Computed values

AsSe2 (P2_1, No. 4) by G0W0 from r²SCAN (with r²SCAN's spin-orbit coupling added) → theoretical minimum direct band gap (G0W0+SOC) 1.45 eV, theoretical energy of the minimum direct gap above E_g in G₀W₀ with SO coupling 0.25 eV